Simulation summary

| Formula | Space group | System | Functional | Bulk modulus [GPa] |
|---|---|---|---|---|
| monoclinic Li2PbGeSe3S | Cm | - | DFT (PBEsol) | 34 |
| tetragonal ScTi2InC | P4/mmm | - | SOGGA | 140 |
| orthorhombic Pb3CdS4 | Pmmm | - | DFT (PBEsol) | 64 |
| tetragonal RbNaMg2As2 | P4mm | - | PET-OMat-S (machine-learned potential) | 17 |
| cubic SnCoGe | F-43m | - | DFT-LDA | 131 |
| LiAlSn | F-43m | on the lattice of LiAlGe | AM05 | 104 |
| orthorhombic Sr2RhZn | Amm2 | - | DFT (PBEsol) | 34 |
| monoclinic Nb5W | C2/m | - | DFT (PBEsol) | 200 |
| rhombohedral YCdInO4 | R3m | - | MACE-MPA-0 (machine-learned potential) | 125 |
| HfSi2GeO8 | Immm | - | PET-MAD-S 1.6+D3(BJ) (machine-learned potential) | 263 |
| Hf3S3Se2Te | Cm | - | rVV10 | 33 |
| MgZnSi2As4 | Pc | - | DFT (PBEsol) | 68 |
| RbCsCd2As2 | P-3m1 | - | SevenNet-l3i5 (machine-learned potential) | 20 |
| tetragonal Ti2CoAl3 | P4/mmm | - | HISS | 143 |
| tetragonal SrIrNiB2 | I-4m2 | - | MACE-MPA-0 (machine-learned potential) | 87 |
| tetragonal YZrTaO6 | P4_2nm | - | DFT (PBEsol) | 200 |
| W2ZnSe4 | Fd-3m | - | DFT (PBEsol) | 104 |
| tetragonal BaCu2AsP | I4mm | - | PET-OMAD-S (machine-learned potential) | 56 |
| tetragonal ZrNb2Mo | P4/mmm | - | PET-OMat-S (machine-learned potential) | 141 |
| monoclinic Ba3Sr3Se2Te4 | C2 | - | DFT (PBEsol) | 36 |
| CaAl2Te4 | Cccm | - | PET-OMat-S (machine-learned potential) | 25 |
| cubic MgPtSi | F-43m | - | DFT (PBEsol) | 122 |
| tetragonal Nb4CuIn | I422 | - | HSE06 hybrid DFT | 170 |
| Ta2Rh2In | I4/mmm | - | DFT (PBEsol) | 185 |